DFT results

cubic RhCo (Fd$\bar{3}$m, No. 227) / GGA-PBEsol (remark: doubtful) / magnetic moment 1.1 μB/atom
trigonal K$_2$Bi$_2$Fe$_2$O$_7$ (P$\bar{3}$m1, No. 164) / r2SCAN meta-GGA / magnetic moment 0.0 μB/atom